Relaxed structures from a DFT study of Ar at the (10-12)[1-210] symmetric tilt grain boundary in hcp Ru

They can include metastable forms and reference structures, such as a clean host or a free molecule. Learned potentials proposed many of the starting structures, and made any amorphous part.

A slab (1 Ar and 128 Ru atoms), relaxed in r2SCAN with the first 24 atoms held:
129
Lattice="5.4082 6.3328 0 -5.4082 6.3328 0 0 0 37.48" pbc="T T F"
Ru -1.355 2.979 18.369
Ru 1.349 2.979 18.369
Ru -1.355 9.312 18.369
Ru 1.349 9.312 18.369
Ru -4.059 5.704 19.002
Ru -1.355 5.704 19.002
Ru 1.349 5.704 19.002
Ru 4.053 5.704 19.002
Ru -0.003 1.263 20.306
Ru -2.707 3.853 20.322
Ru -0.003 3.853 20.322
Ru 2.701 3.853 20.322
Ru -2.707 7.596 20.306
Ru -0.003 7.596 20.306
Ru 2.701 7.596 20.306
Ru -0.003 10.186 20.322
Ru -4.059 5.711 21.623
Ru -1.355 5.711 21.623
Ru 1.349 5.712 21.623
Ru 4.053 5.711 21.623
Ru -1.355 2.977 22.276
Ru 1.349 2.977 22.276
Ru -1.355 9.31 22.276
Ru 1.349 9.31 22.276
Ru -4.058 6.784 6.492
Ru -1.354 6.784 6.492
Ru 1.35 6.784 6.492
Ru 4.054 6.784 6.492
Ru 0 2.438 7.447
Ru -2.704 8.77 7.447
Ru 0 8.77 7.447
Ru 2.704 8.77 7.447
Ru -2.705 5.085 7.916
Ru -0.001 5.085 7.916
Ru 2.703 5.085 7.916
Ru -0.001 11.417 7.916
Ru -4.057 7.07 8.952
Ru -1.353 7.07 8.952
Ru 1.351 7.07 8.952
Ru 4.055 7.07 8.952
Ru -1.353 3.334 9.516
Ru 1.351 3.334 9.516
Ru -1.353 9.667 9.516
Ru 1.351 9.667 9.516
Ru -2.705 5.328 10.547
Ru -0.001 5.328 10.547
Ru 2.703 5.328 10.547
Ru -0.001 11.661 10.547
Ru -0.001 1.597 11.076
Ru -2.705 7.93 11.076
Ru -0.001 7.93 11.076
Ru 2.703 7.93 11.076
Ru -1.354 3.614 12.141
Ru 1.35 3.614 12.141
Ru -1.354 9.947 12.141
Ru 1.35 9.947 12.141
Ru -4.058 6.196 12.646
Ru -1.354 6.196 12.646
Ru 1.351 6.196 12.646
Ru 4.055 6.196 12.646
Ru -0.002 1.873 13.7
Ru -2.706 8.205 13.7
Ru -0.002 8.205 13.7
Ru 2.702 8.205 13.7
Ru -2.706 4.467 14.235
Ru -0.002 4.468 14.235
Ru 2.702 4.467 14.235
Ru -0.002 10.8 14.235
Ru -4.059 6.483 15.286
Ru -1.355 6.483 15.286
Ru 1.349 6.483 15.286
Ru 4.054 6.483 15.286
Ru -1.354 2.739 15.787
Ru 1.35 2.739 15.787
Ru -1.354 9.072 15.787
Ru 1.35 9.072 15.787
Ru -2.706 4.73 16.863
Ru -0.002 4.73 16.863
Ru 2.702 4.73 16.863
Ru -0.002 11.063 16.863
Ru -0.003 0.981 17.398
Ru -2.707 7.313 17.398
Ru -0.003 7.313 17.398
Ru 2.701 7.313 17.398
Ru -0.003 0.98 23.232
Ru -2.707 7.313 23.232
Ru -0.003 7.313 23.232
Ru 2.701 7.313 23.232
Ru -2.706 4.73 23.767
Ru -0.002 4.73 23.766
Ru 2.702 4.73 23.766
Ru -0.002 11.063 23.767
Ru -1.355 2.742 24.86
Ru 1.35 2.742 24.86
Ru -1.354 9.075 24.86
Ru 1.35 9.075 24.86
Ru -4.058 6.491 25.33
Ru -1.354 6.49 25.33
Ru 1.35 6.49 25.331
Ru 4.054 6.49 25.33
Ru -2.707 4.472 26.396
Ru -0.002 4.472 26.396
Ru 2.702 4.472 26.396
Ru -0.002 10.805 26.396
Ru -0.001 1.861 26.942
Ru -2.706 8.194 26.942
Ru -0.001 8.194 26.944
Ru 2.702 8.194 26.944
Ru -4.057 6.203 27.969
Ru -1.353 6.204 27.969
Ru 1.351 6.204 27.968
Ru 4.056 6.204 27.969
Ru -1.354 3.609 28.524
Ru 1.35 3.608 28.524
Ru -1.354 9.941 28.524
Ru 1.35 9.938 28.528
Ru -0.002 1.622 29.576
Ru -2.706 7.954 29.576
Ru -0.003 7.953 29.576
Ru 2.704 7.953 29.575
Ru -2.704 5.313 30.031
Ru -0.001 5.314 30.031
Ru 2.704 5.313 30.031
Ru -0.001 11.645 30.032
Ru -1.35 3.327 30.983
Ru 1.35 3.326 30.984
Ru -1.357 9.66 30.983
Ru 1.35 9.658 30.992
Ar 1.4 8.672 34.026

A slab (1 Ar and 128 Ru atoms), relaxed in r2SCAN with the first 24 atoms held:
129
Lattice="5.4082 6.3328 0 -5.4082 6.3328 0 0 0 37.48" pbc="T T F"
Ru -1.355 2.979 18.369
Ru 1.349 2.979 18.369
Ru -1.355 9.312 18.369
Ru 1.349 9.312 18.369
Ru -4.059 5.704 19.002
Ru -1.355 5.704 19.002
Ru 1.349 5.704 19.002
Ru 4.053 5.704 19.002
Ru -0.003 1.263 20.306
Ru -2.707 3.853 20.322
Ru -0.003 3.853 20.322
Ru 2.701 3.853 20.322
Ru -2.707 7.596 20.306
Ru -0.003 7.596 20.306
Ru 2.701 7.596 20.306
Ru -0.003 10.186 20.322
Ru -4.059 5.711 21.623
Ru -1.355 5.711 21.623
Ru 1.349 5.712 21.623
Ru 4.053 5.711 21.623
Ru -1.355 2.977 22.276
Ru 1.349 2.977 22.276
Ru -1.355 9.31 22.276
Ru 1.349 9.31 22.276
Ru -4.058 6.784 6.492
Ru -1.354 6.784 6.492
Ru 1.35 6.784 6.492
Ru 4.054 6.784 6.492
Ru 0 2.438 7.447
Ru -2.704 8.771 7.447
Ru 0 8.771 7.447
Ru 2.704 8.771 7.447
Ru -2.705 5.085 7.916
Ru -0.001 5.085 7.916
Ru 2.703 5.085 7.916
Ru -0.001 11.417 7.916
Ru -4.057 7.07 8.952
Ru -1.353 7.071 8.952
Ru 1.351 7.071 8.952
Ru 4.055 7.071 8.952
Ru -1.353 3.334 9.516
Ru 1.351 3.334 9.516
Ru -1.353 9.667 9.516
Ru 1.351 9.667 9.516
Ru -2.705 5.329 10.547
Ru -0.001 5.329 10.547
Ru 2.703 5.329 10.547
Ru -0.001 11.661 10.547
Ru -0.001 1.597 11.076
Ru -2.705 7.93 11.076
Ru -0.001 7.93 11.076
Ru 2.703 7.93 11.076
Ru -1.354 3.614 12.141
Ru 1.351 3.614 12.141
Ru -1.354 9.947 12.141
Ru 1.351 9.947 12.141
Ru -4.058 6.196 12.646
Ru -1.354 6.196 12.646
Ru 1.35 6.196 12.646
Ru 4.055 6.196 12.646
Ru -0.002 1.873 13.7
Ru -2.706 8.205 13.7
Ru -0.002 8.205 13.7
Ru 2.702 8.205 13.7
Ru -2.706 4.468 14.235
Ru -0.002 4.468 14.235
Ru 2.702 4.468 14.235
Ru -0.002 10.8 14.235
Ru -4.059 6.483 15.286
Ru -1.355 6.483 15.286
Ru 1.349 6.483 15.286
Ru 4.054 6.483 15.286
Ru -1.355 2.739 15.787
Ru 1.35 2.739 15.787
Ru -1.354 9.072 15.787
Ru 1.35 9.072 15.787
Ru -2.706 4.73 16.863
Ru -0.002 4.73 16.863
Ru 2.702 4.73 16.863
Ru -0.002 11.063 16.863
Ru -0.003 0.981 17.398
Ru -2.707 7.313 17.398
Ru -0.003 7.313 17.398
Ru 2.701 7.313 17.398
Ru -0.003 0.98 23.232
Ru -2.707 7.313 23.232
Ru -0.003 7.313 23.232
Ru 2.701 7.313 23.232
Ru -2.706 4.73 23.767
Ru -0.002 4.73 23.766
Ru 2.702 4.73 23.766
Ru -0.002 11.063 23.767
Ru -1.355 2.742 24.86
Ru 1.349 2.742 24.86
Ru -1.354 9.075 24.86
Ru 1.35 9.075 24.86
Ru -4.058 6.491 25.33
Ru -1.354 6.49 25.331
Ru 1.35 6.49 25.331
Ru 4.054 6.49 25.33
Ru -2.707 4.472 26.396
Ru -0.003 4.472 26.396
Ru 2.702 4.472 26.396
Ru -0.002 10.805 26.396
Ru -0.002 1.861 26.942
Ru -2.707 8.193 26.942
Ru -0.002 8.193 26.944
Ru 2.702 8.193 26.944
Ru -4.058 6.203 27.97
Ru -1.354 6.204 27.969
Ru 1.351 6.204 27.968
Ru 4.055 6.204 27.969
Ru -1.355 3.609 28.524
Ru 1.349 3.608 28.524
Ru -1.355 9.941 28.524
Ru 1.349 9.938 28.528
Ru -0.003 1.621 29.576
Ru -2.706 7.954 29.576
Ru -0.004 7.953 29.575
Ru 2.703 7.953 29.575
Ru -2.705 5.312 30.032
Ru -0.001 5.313 30.031
Ru 2.703 5.313 30.031
Ru -0.002 11.645 30.031
Ru -1.351 3.327 30.983
Ru 1.349 3.325 30.984
Ru -1.358 9.66 30.983
Ru 1.349 9.657 30.992
Ar 1.302 8.551 33.983

A slab (1 Ar and 127 Ru atoms), relaxed in r2SCAN with the first 24 atoms held:
128
Lattice="5.4082 6.3328 0 -5.4082 6.3328 0 0 0 37.48" pbc="T T F"
Ru -1.355 2.979 18.369
Ru 1.349 2.979 18.369
Ru -1.355 9.312 18.369
Ru 1.349 9.312 18.369
Ru -4.059 5.704 19.002
Ru -1.355 5.704 19.002
Ru 1.349 5.704 19.002
Ru 4.053 5.704 19.002
Ru -0.003 1.263 20.306
Ru -2.707 3.853 20.322
Ru -0.003 3.853 20.322
Ru 2.701 3.853 20.322
Ru -2.707 7.596 20.306
Ru -0.003 7.596 20.306
Ru 2.701 7.596 20.306
Ru -0.003 10.186 20.322
Ru -4.059 5.711 21.623
Ru -1.355 5.711 21.623
Ru 1.349 5.712 21.623
Ru 4.053 5.711 21.623
Ru -1.355 2.977 22.276
Ru 1.349 2.977 22.276
Ru -1.355 9.31 22.276
Ru 1.349 9.31 22.276
Ar 3.833 5.111 3.835
Ru -4.065 6.797 6.508
Ru -1.35 6.798 6.507
Ru 1.329 6.807 6.562
Ru 4.066 6.803 6.554
Ru 0.006 2.455 7.448
Ru -2.706 8.78 7.441
Ru -0.007 8.789 7.449
Ru 2.703 8.784 7.485
Ru -2.705 5.092 7.914
Ru 0.018 5.08 7.911
Ru -0.014 11.411 7.916
Ru 1.385 7.032 8.987
Ru 4.02 7.026 8.985
Ru -4.055 7.067 8.958
Ru -1.356 7.066 8.958
Ru -1.356 3.32 9.522
Ru 1.356 3.336 9.511
Ru -1.359 9.668 9.511
Ru 1.353 9.653 9.524
Ru -2.706 5.321 10.542
Ru 0.005 5.33 10.543
Ru 2.702 5.363 10.538
Ru -0.009 11.663 10.54
Ru 0.009 1.613 11.059
Ru -2.706 7.933 11.086
Ru -0.014 7.945 11.06
Ru 2.703 7.927 11.079
Ru -1.355 3.615 12.146
Ru 1.35 3.613 12.146
Ru -1.354 9.946 12.146
Ru 1.352 9.947 12.146
Ru -4.056 6.194 12.646
Ru -1.357 6.195 12.646
Ru 1.352 6.196 12.648
Ru 4.051 6.196 12.647
Ru -0.004 1.866 13.687
Ru -2.706 8.204 13.701
Ru -0.001 8.199 13.689
Ru 2.701 8.204 13.699
Ru -2.706 4.463 14.232
Ru -0.004 4.468 14.235
Ru 2.702 4.468 14.234
Ru -0.001 10.8 14.235
Ru -4.061 6.486 15.289
Ru -1.353 6.486 15.289
Ru 1.348 6.483 15.285
Ru 4.055 6.483 15.285
Ru -1.355 2.742 15.789
Ru 1.348 2.74 15.786
Ru -1.354 9.073 15.787
Ru 1.35 9.075 15.789
Ru -2.706 4.732 16.866
Ru -0.002 4.731 16.864
Ru 2.702 4.728 16.862
Ru -0.002 11.064 16.864
Ru -0.004 0.98 17.398
Ru -2.707 7.31 17.39
Ru -0.002 7.313 17.398
Ru 2.701 7.313 17.395
Ru -0.003 0.98 23.232
Ru -2.707 7.313 23.231
Ru -0.003 7.313 23.232
Ru 2.701 7.313 23.232
Ru -2.706 4.73 23.766
Ru -0.002 4.73 23.766
Ru 2.702 4.731 23.766
Ru -0.002 11.063 23.767
Ru -1.354 2.743 24.86
Ru 1.35 2.743 24.86
Ru -1.354 9.075 24.86
Ru 1.35 9.075 24.86
Ru -4.058 6.49 25.33
Ru -1.354 6.49 25.33
Ru 1.35 6.49 25.33
Ru 4.054 6.49 25.33
Ru -2.706 4.472 26.396
Ru -0.002 4.472 26.396
Ru 2.702 4.472 26.396
Ru -0.002 10.805 26.396
Ru -0.002 1.861 26.942
Ru -2.706 8.194 26.942
Ru -0.002 8.194 26.942
Ru 2.702 8.194 26.942
Ru -4.057 6.204 27.968
Ru -1.353 6.204 27.968
Ru 1.351 6.204 27.968
Ru 4.055 6.204 27.968
Ru -1.355 3.608 28.525
Ru 1.35 3.608 28.525
Ru -1.355 9.941 28.525
Ru 1.35 9.941 28.525
Ru -0.002 1.622 29.576
Ru -2.706 7.955 29.576
Ru -0.002 7.955 29.576
Ru 2.702 7.955 29.576
Ru -2.705 5.313 30.031
Ru -0.001 5.313 30.031
Ru 2.703 5.313 30.031
Ru -0.001 11.646 30.031
Ru -1.354 3.325 30.985
Ru 1.35 3.325 30.985
Ru -1.354 9.658 30.985
Ru 1.35 9.658 30.985

A slab (1 Ar and 127 Ru atoms), relaxed in r2SCAN with the first 24 atoms held:
128
Lattice="5.4082 6.3328 0 -5.4082 6.3328 0 0 0 37.48" pbc="T T F"
Ru -1.355 2.979 18.369
Ru 1.349 2.979 18.369
Ru -1.355 9.312 18.369
Ru 1.349 9.312 18.369
Ru -4.059 5.704 19.002
Ru -1.355 5.704 19.002
Ru 1.349 5.704 19.002
Ru 4.053 5.704 19.002
Ru -0.003 1.263 20.306
Ru -2.707 3.853 20.322
Ru -0.003 3.853 20.322
Ru 2.701 3.853 20.322
Ru -2.707 7.596 20.306
Ru -0.003 7.596 20.306
Ru 2.701 7.596 20.306
Ru -0.003 10.186 20.322
Ru -4.059 5.711 21.623
Ru -1.355 5.711 21.623
Ru 1.349 5.712 21.623
Ru 4.053 5.711 21.623
Ru -1.355 2.977 22.276
Ru 1.349 2.977 22.276
Ru -1.355 9.31 22.276
Ru 1.349 9.31 22.276
Ru -4.067 6.796 6.505
Ru -1.349 6.797 6.506
Ru 1.337 6.799 6.562
Ru 4.067 6.8 6.562
Ru 0.006 2.455 7.448
Ru -2.705 8.779 7.44
Ru -0.005 8.787 7.447
Ru 2.704 8.784 7.486
Ru -2.704 5.092 7.913
Ru 0.02 5.08 7.912
Ru -0.018 11.413 7.911
Ru 1.386 7.033 8.988
Ru 4.019 7.028 8.987
Ru -4.054 7.065 8.956
Ru -1.355 7.066 8.957
Ru -1.355 3.321 9.523
Ru 1.357 3.335 9.511
Ru -1.358 9.668 9.51
Ru 1.353 9.653 9.523
Ru -2.706 5.321 10.541
Ru 0.006 5.33 10.543
Ru 2.703 5.363 10.538
Ru -0.008 11.663 10.542
Ru 0.011 1.613 11.059
Ru -2.705 7.934 11.086
Ru -0.013 7.946 11.06
Ru 2.703 7.928 11.08
Ru -1.355 3.615 12.146
Ru 1.351 3.613 12.146
Ru -1.354 9.946 12.146
Ru 1.352 9.948 12.146
Ru -4.056 6.195 12.646
Ru -1.356 6.195 12.646
Ru 1.353 6.196 12.647
Ru 4.051 6.196 12.647
Ru -0.003 1.866 13.688
Ru -2.706 8.204 13.701
Ru -0.001 8.199 13.688
Ru 2.702 8.204 13.699
Ru -2.706 4.463 14.232
Ru -0.003 4.468 14.235
Ru 2.702 4.468 14.234
Ru 0 10.8 14.235
Ru -4.061 6.486 15.289
Ru -1.352 6.486 15.289
Ru 1.348 6.482 15.285
Ru 4.056 6.483 15.285
Ru -1.355 2.742 15.789
Ru 1.348 2.74 15.786
Ru -1.353 9.073 15.787
Ru 1.35 9.075 15.789
Ru -2.706 4.732 16.866
Ru -0.002 4.731 16.864
Ru 2.702 4.728 16.862
Ru -0.002 11.064 16.864
Ru -0.004 0.98 17.398
Ru -2.707 7.31 17.39
Ru -0.002 7.313 17.398
Ru 2.701 7.313 17.396
Ru -0.003 0.98 23.232
Ru -2.707 7.313 23.231
Ru -0.003 7.313 23.232
Ru 2.701 7.313 23.232
Ru -2.706 4.73 23.766
Ru -0.002 4.73 23.766
Ru 2.702 4.731 23.766
Ru -0.002 11.063 23.766
Ru -1.354 2.743 24.86
Ru 1.35 2.742 24.86
Ru -1.354 9.075 24.86
Ru 1.35 9.075 24.86
Ru -4.058 6.49 25.33
Ru -1.354 6.491 25.33
Ru 1.35 6.49 25.33
Ru 4.054 6.49 25.33
Ru -2.706 4.472 26.396
Ru -0.003 4.472 26.396
Ru 2.702 4.472 26.395
Ru -0.002 10.805 26.396
Ru -0.002 1.861 26.944
Ru -2.705 8.193 26.942
Ru -0.002 8.193 26.942
Ru 2.702 8.194 26.944
Ru -4.057 6.204 27.968
Ru -1.353 6.203 27.969
Ru 1.351 6.204 27.968
Ru 4.055 6.204 27.968
Ru -1.355 3.605 28.527
Ru 1.349 3.609 28.524
Ru -1.355 9.941 28.524
Ru 1.35 9.942 28.524
Ru 0 1.62 29.575
Ru -2.706 7.954 29.576
Ru -0.002 7.954 29.576
Ru 2.7 7.953 29.575
Ru -2.705 5.312 30.031
Ru 0 5.312 30.032
Ru 2.703 5.313 30.031
Ru -0.001 11.646 30.031
Ru -1.354 3.324 30.992
Ru 1.354 3.327 30.983
Ru -1.354 9.659 30.984
Ru 1.346 9.66 30.983
Ar -1.346 2.146 33.961

A slab (128 Ru atoms), relaxed in r2SCAN with the first 24 atoms held:
128
Lattice="5.4082 6.3328 0 -5.4082 6.3328 0 0 0 37.48" pbc="T T F"
Ru -1.355 2.979 18.369
Ru 1.349 2.979 18.369
Ru -1.355 9.312 18.369
Ru 1.349 9.312 18.369
Ru -4.059 5.704 19.002
Ru -1.355 5.704 19.002
Ru 1.349 5.704 19.002
Ru 4.053 5.704 19.002
Ru -0.003 1.263 20.306
Ru -2.707 3.853 20.322
Ru -0.003 3.853 20.322
Ru 2.701 3.853 20.322
Ru -2.707 7.596 20.306
Ru -0.003 7.596 20.306
Ru 2.701 7.596 20.306
Ru -0.003 10.186 20.322
Ru -4.059 5.711 21.623
Ru -1.355 5.711 21.623
Ru 1.349 5.712 21.623
Ru 4.053 5.711 21.623
Ru -1.355 2.977 22.276
Ru 1.349 2.977 22.276
Ru -1.355 9.31 22.276
Ru 1.349 9.31 22.276
Ru -4.066 6.796 6.505
Ru -1.348 6.797 6.506
Ru 1.338 6.799 6.562
Ru 4.068 6.8 6.563
Ru 0.007 2.456 7.448
Ru -2.704 8.779 7.441
Ru -0.004 8.787 7.448
Ru 2.705 8.784 7.486
Ru -2.703 5.092 7.913
Ru 0.02 5.08 7.912
Ru -0.018 11.413 7.912
Ru 1.387 7.033 8.988
Ru 4.02 7.028 8.987
Ru -4.053 7.065 8.956
Ru -1.355 7.066 8.957
Ru -1.355 3.321 9.523
Ru 1.357 3.335 9.511
Ru -1.357 9.668 9.51
Ru 1.354 9.653 9.523
Ru -2.705 5.321 10.541
Ru 0.006 5.33 10.543
Ru 2.704 5.363 10.538
Ru -0.007 11.663 10.542
Ru 0.012 1.613 11.059
Ru -2.705 7.934 11.086
Ru -0.013 7.946 11.06
Ru 2.703 7.928 11.08
Ru -1.354 3.615 12.146
Ru 1.351 3.613 12.146
Ru -1.353 9.946 12.146
Ru 1.353 9.948 12.146
Ru -4.055 6.195 12.647
Ru -1.356 6.195 12.646
Ru 1.353 6.196 12.648
Ru 4.052 6.196 12.647
Ru -0.003 1.866 13.688
Ru -2.705 8.204 13.701
Ru 0 8.199 13.689
Ru 2.702 8.204 13.699
Ru -2.705 4.463 14.232
Ru -0.003 4.468 14.235
Ru 2.703 4.468 14.234
Ru 0 10.801 14.235
Ru -4.06 6.486 15.289
Ru -1.352 6.486 15.289
Ru 1.348 6.482 15.285
Ru 4.056 6.483 15.285
Ru -1.354 2.742 15.789
Ru 1.348 2.74 15.786
Ru -1.353 9.073 15.787
Ru 1.35 9.075 15.789
Ru -2.706 4.732 16.866
Ru -0.002 4.731 16.864
Ru 2.703 4.728 16.862
Ru -0.002 11.064 16.864
Ru -0.003 0.981 17.398
Ru -2.707 7.31 17.391
Ru -0.002 7.313 17.399
Ru 2.701 7.314 17.396
Ru -0.005 0.981 23.233
Ru -2.706 7.312 23.234
Ru -0.003 7.312 23.235
Ru 2.703 7.314 23.232
Ru -2.706 4.73 23.768
Ru -0.002 4.73 23.769
Ru 2.702 4.732 23.769
Ru -0.001 11.064 23.769
Ru -1.354 2.747 24.851
Ru 1.349 2.74 24.861
Ru -1.354 9.078 24.86
Ru 1.351 9.073 24.861
Ru -4.059 6.487 25.329
Ru -1.353 6.497 25.33
Ru 1.352 6.487 25.33
Ru 4.055 6.492 25.333
Ru -2.704 4.473 26.396
Ru -0.003 4.473 26.396
Ru 2.702 4.472 26.404
Ru -0.001 10.805 26.404
Ru -0.001 1.865 26.942
Ru -2.701 8.203 26.946
Ru -0.006 8.203 26.946
Ru 2.704 8.198 26.942
Ru -4.057 6.202 27.961
Ru -1.352 6.211 27.974
Ru 1.352 6.203 27.961
Ru 4.056 6.199 27.974
Ru -1.353 3.624 28.517
Ru 1.343 3.597 28.51
Ru -1.353 9.939 28.536
Ru 1.359 9.93 28.51
Ru 0.043 1.589 29.597
Ru 2.66 7.923 29.597
Ru -2.711 7.97 29.583
Ru 0.006 7.972 29.582
Ru -2.707 5.324 30.032
Ru 0.004 5.325 30.032
Ru 2.684 5.356 30.079
Ru 0.022 11.689 30.081
Ru -1.351 3.299 30.975
Ru 1.366 3.356 30.993
Ru -1.352 9.66 31.009
Ru 1.339 9.689 30.994
Ru 4.057 6.983 31.443

A slab (1 Ar and 128 Ru atoms), relaxed in r2SCAN with the first 24 atoms held:
129
Lattice="5.4082 6.3328 0 -5.4082 6.3328 0 0 0 37.48" pbc="T T F"
Ru -1.355 2.979 18.369
Ru 1.349 2.979 18.369
Ru -1.355 9.312 18.369
Ru 1.349 9.312 18.369
Ru -4.059 5.704 19.002
Ru -1.355 5.704 19.002
Ru 1.349 5.704 19.002
Ru 4.053 5.704 19.002
Ru -0.003 1.263 20.306
Ru -2.707 3.853 20.322
Ru -0.003 3.853 20.322
Ru 2.701 3.853 20.322
Ru -2.707 7.596 20.306
Ru -0.003 7.596 20.306
Ru 2.701 7.596 20.306
Ru -0.003 10.186 20.322
Ru -4.059 5.711 21.623
Ru -1.355 5.711 21.623
Ru 1.349 5.712 21.623
Ru 4.053 5.711 21.623
Ru -1.355 2.977 22.276
Ru 1.349 2.977 22.276
Ru -1.355 9.31 22.276
Ru 1.349 9.31 22.276
Ar 1.35 5.82 3.451
Ru -4.058 6.785 6.493
Ru -1.358 6.786 6.494
Ru 1.35 6.785 6.486
Ru 4.059 6.786 6.494
Ru 0 2.439 7.447
Ru -2.704 8.771 7.447
Ru -0.001 8.771 7.447
Ru 2.705 8.771 7.447
Ru -2.705 5.085 7.916
Ru -0.002 5.084 7.916
Ru 2.705 5.084 7.916
Ru -0.001 11.418 7.916
Ru 1.351 7.068 8.949
Ru -4.057 7.071 8.952
Ru -1.353 7.072 8.953
Ru 4.055 7.072 8.953
Ru -1.353 3.335 9.516
Ru 1.352 3.335 9.516
Ru -1.352 9.667 9.516
Ru 1.352 9.666 9.515
Ru -2.706 5.329 10.547
Ru -0.001 5.329 10.545
Ru 2.703 5.329 10.545
Ru -0.001 11.662 10.547
Ru -0.001 1.598 11.076
Ru -2.705 7.93 11.076
Ru -0.001 7.931 11.076
Ru 2.703 7.931 11.076
Ru -1.353 3.615 12.141
Ru 1.351 3.615 12.141
Ru -1.354 9.947 12.141
Ru 1.351 9.947 12.141
Ru -4.058 6.196 12.646
Ru -1.353 6.196 12.646
Ru 1.351 6.197 12.646
Ru 4.054 6.196 12.646
Ru -0.002 1.873 13.7
Ru -2.706 8.206 13.7
Ru -0.002 8.206 13.7
Ru 2.702 8.206 13.7
Ru -2.706 4.468 14.235
Ru -0.002 4.468 14.235
Ru 2.702 4.468 14.235
Ru -0.002 10.8 14.235
Ru -4.059 6.483 15.286
Ru -1.354 6.483 15.286
Ru 1.35 6.483 15.286
Ru 4.054 6.483 15.286
Ru -1.354 2.739 15.787
Ru 1.35 2.739 15.787
Ru -1.354 9.072 15.787
Ru 1.35 9.072 15.787
Ru -2.706 4.73 16.863
Ru -0.002 4.73 16.863
Ru 2.702 4.73 16.863
Ru -0.002 11.063 16.863
Ru -0.003 0.981 17.398
Ru -2.707 7.314 17.398
Ru -0.003 7.313 17.398
Ru 2.701 7.313 17.398
Ru -0.003 0.98 23.232
Ru -2.707 7.313 23.232
Ru -0.003 7.313 23.232
Ru 2.701 7.313 23.232
Ru -2.706 4.73 23.767
Ru -0.002 4.73 23.767
Ru 2.702 4.73 23.766
Ru -0.002 11.063 23.767
Ru -1.354 2.742 24.86
Ru 1.35 2.743 24.86
Ru -1.354 9.075 24.86
Ru 1.35 9.075 24.86
Ru -4.058 6.49 25.33
Ru -1.354 6.49 25.33
Ru 1.35 6.49 25.33
Ru 4.054 6.49 25.33
Ru -2.706 4.472 26.396
Ru -0.002 4.472 26.396
Ru 2.702 4.472 26.396
Ru -0.002 10.805 26.396
Ru -0.002 1.861 26.942
Ru -2.706 8.194 26.942
Ru -0.002 8.193 26.943
Ru 2.702 8.194 26.942
Ru -4.057 6.204 27.969
Ru -1.353 6.204 27.969
Ru 1.351 6.204 27.969
Ru 4.055 6.204 27.969
Ru -1.355 3.608 28.525
Ru 1.349 3.608 28.525
Ru -1.355 9.941 28.525
Ru 1.35 9.941 28.525
Ru -0.002 1.622 29.576
Ru -2.706 7.954 29.576
Ru -0.002 7.954 29.576
Ru 2.702 7.954 29.576
Ru -2.705 5.313 30.031
Ru -0.001 5.313 30.031
Ru 2.703 5.313 30.031
Ru -0.001 11.645 30.031
Ru -1.354 3.325 30.985
Ru 1.35 3.325 30.985
Ru -1.354 9.658 30.985
Ru 1.35 9.658 30.985
